DFT results

tantalum nitride (space group P-62m), dissolved La, rich limits from the elemental reference phases or the onset of spontaneous vacancy formation, neglecting secondary compound phases by optB86b-vdW on r2SCAN geometries (remark: the same calculation in r2SCAN missed its lab check; may not be converged with the cell's size; this route is in doubt) → Q (V_Ta mechanism, equilibrium, Ta-rich, from the most stable site) 7.57 eV, equilibrium activation energy for diffusion by the Ta vacancy mechanism, relative to its most stable site (N-rich limit) 4.89 eV